First-principles data

AlZr₃CN (space group P3̄m1)
functional: PET-OMAD-S (machine-learned potential)
Hill-averaged shear modulus G_H: 98.24 GPa
Young's modulus (Voigt–Reuss–Hill average): 239.8 GPa
elastic constant C11: 276.2 GPa
elastic constant C12: 79.71 GPa
elastic constant C13: 82.47 GPa
elastic constant C33: 247.2 GPa

Mo₃As₂P (space group R32)
functional: PET-OMAD-S (machine-learned potential)
Hill-averaged shear modulus G_H: 95.21 GPa
Young's modulus (Voigt–Reuss–Hill average): 245.7 GPa
highest Gamma-point phonon wavenumber of the calculated cell: 352.1 cm⁻¹
ΔE_mix vs. P6̄m2 MoP and P6̄m2 MoAs: 15.04 meV atom⁻¹
Poisson's ratio (Voigt–Reuss–Hill average): 0.290
polycrystalline longitudinal sound velocity: 6.145 km/s

strontium zinc arsenide SrZn₂As₂ (space group P3̄m1)
functional: PET-OMAD-S (machine-learned potential)
Hill-averaged shear modulus G_H: 34.71 GPa
Young's modulus (Voigt–Reuss–Hill average): 86.72 GPa
elastic constant C11: 116.1 GPa
elastic constant C12: 30.03 GPa
elastic constant C13: 32.68 GPa
elastic constant C33: 96.70 GPa

In₂S₂Te (space group Immm)
functional: PET-OMat-S (machine-learned potential)
Hill-averaged shear modulus G_H: 17.02 GPa
Young's modulus (Voigt–Reuss–Hill average): 44.11 GPa
Poisson's ratio (Voigt–Reuss–Hill average): 0.296
polycrystalline longitudinal sound velocity: 3.449 km/s
polycrystalline transverse sound velocity: 1.856 km/s
Debye temperature from elastic constants: 202.4 K

Cd₄HgSeTe₄ (space group R3m)
functional: PET-OMAD-S+D3(BJ) (machine-learned potential)
Hill-averaged shear modulus G_H: 11.93 GPa
Young's modulus (Voigt–Reuss–Hill average): 33.01 GPa
elastic constant C11: 68.02 GPa
elastic constant C12: 38.87 GPa
elastic constant C13: 35.08 GPa
elastic constant C33: 69.83 GPa

HfSeTe (space group F4̄3m)
functional: r²SCAN
Hill-averaged shear modulus G_H: 22.62 GPa
Young's modulus (Voigt–Reuss–Hill average): 56.47 GPa
elastic constant C11: 61.18 GPa
elastic constant C12: 25.54 GPa
elastic constant C44: 26.52 GPa
Poisson's ratio (Voigt–Reuss–Hill average): 0.248

ScMgNO (space group P4/mmm)
functional: PBEsol
Hill-averaged shear modulus G_H: 142.2 GPa
Young's modulus (Voigt–Reuss–Hill average): 339.9 GPa
elastic constant C11: 381.1 GPa
elastic constant C12: 71.50 GPa
elastic constant C13: 102.8 GPa

α-boron, P = 7.5 GPa
functional: r²SCAN
Hill-averaged shear modulus G_H: 224.4 GPa
Young's modulus (Voigt–Reuss–Hill average): 515.1 GPa
elastic constant C11: 521.1 GPa
elastic constant C12: 129.0 GPa
elastic constant C13: 54.84 GPa
observed: B (amorphous) at ambient pressure: Young's modulus = 441 GPa (rods, about 99 wt% boron); B (phase not stated) at ambient pressure: shear modulus = 201 GPa (ceramic, ultrasonic velocity)